Simulation summary

When LuY2Ga3O9 [P63cm] is calculated with r²SCAN, the theoretical least direct gap is 3.62 eV.